DFT results

We ran r²SCAN+rVV10 on a C atom (bonded to 2 O and C) of intact adsorbed EtCOOH on bare Ge(100) slab with p(2×2) dimer buckling (0.78 nm⁻² coverage) and found that its shortest bond length C-O is 1.24 Å, its longest bond length C-O is 1.30 Å, its bond length C-C is 1.49 Å and its height above the adsorbate-free surface's top heavy atom is 2.2 Å.